formula, system, functional, mean distance to the nearest neighbour [Å], height between the outermost atoms [Å], distance from a replaced site to the nearest atom of the rest of the film [Å]
Ga₄AlP₅, "(100) surface slab, ~9 Å slab cut parallel to {310} of the cubic parent structure, with In occupying the outermost Ga sites", PBE, 2.405, 9.405, 2.953